Simulation summary

orthorhombic Sr2PdO4 in Cmmm, orthorhombic | DFT (PBEsol) | formation energy: -1.90 eV/atom
monoclinic As4Se4IBr3 in Cm, monoclinic | rVV10 | formation energy: -0.40 eV/atom
orthorhombic Mg2Co3In in Cmmm, orthorhombic | HSE06 hybrid DFT (remark: doubtful) | formation energy: -0.05 eV/atom
Li2CdThTe4 in P2/m | HSE06 hybrid DFT | formation energy: -1.05 eV/atom
L12 PtNi3 in Pm-3m, cubic | HSE06 hybrid DFT | formation energy: -0.23 eV/atom
Ba2BiInS5 in Cmc21 | rev-vdW-DF2 (remark: doubtful: it includes the strain energy of another functional's geometry) | formation energy: -1.42 eV/atom
tetragonal Au2InBS4 in I-4, tetragonal | DFT (PBEsol) | formation energy: -0.23 eV/atom
tetragonal Gd2YAg2Al in I4mm, tetragonal | SevenNet-0 (machine-learned potential) | formation energy: -0.36 eV/atom
Zr2As2O in C2/m | DFT-LDA (remark: doubtful: it includes the strain energy of another functional's geometry) | formation energy: -1.68 eV/atom
rhombohedral Zn4S2SeTe in R3m, rhombohedral | r2SCAN meta-GGA | formation energy: -0.80 eV/atom
tetragonal Au2AgGa in I4/mmm, tetragonal | r2SCAN meta-GGA | formation energy: -0.06 eV/atom
rhombohedral YInSTe in R3m, rhombohedral | optPBE-vdW | formation energy: -1.31 eV/atom
tetragonal TaNi4 in I4/m, tetragonal | DFT (PBEsol) | formation energy: -0.27 eV/atom
orthorhombic HfPdNiCu in Pmmm, orthorhombic | HSE06 hybrid DFT (remark: doubtful: it includes the strain energy of another functional's geometry) | formation energy: -0.37 eV/atom
hexagonal SrPdCd in P-6m2, hexagonal | vdW-DF3-opt1 (remark: doubtful: it includes the strain energy of another functional's geometry) | formation energy: -0.52 eV/atom
cubic LaScZn2 in Fm-3m, cubic | DFT (PBEsol) | formation energy: -0.26 eV/atom
trigonal RbCu3TeSe in P3m1, trigonal | MACE-MPA-0 (machine-learned potential) | formation energy: -0.35 eV/atom
trigonal HfZrPtS6 in P3m1, trigonal | r2SCAN+D3(BJ) | formation energy: -1.43 eV/atom
tetragonal NbMoRh2Al4 in P-4m2, tetragonal | PET-OMat-S (machine-learned potential) | formation energy: -0.40 eV/atom
trigonal La2PdAl6 in P-3m1, trigonal | optB88-vdW (remark: doubtful: it includes the strain energy of another functional's geometry) | formation energy: -0.57 eV/atom
Ga5Al3As8 in R3m | PET-OMAD-S (machine-learned potential) | formation energy: -0.35 eV/atom
BaVBiO6 in P312 | HSE06 hybrid DFT | formation energy: -1.89 eV/atom
tetragonal RhZn2In in I-4m2, tetragonal | r2SCAN meta-GGA | formation energy: -0.29 eV/atom
tetragonal TaAgAl in I4mm, tetragonal | DFT (PBEsol) | formation energy: -0.07 eV/atom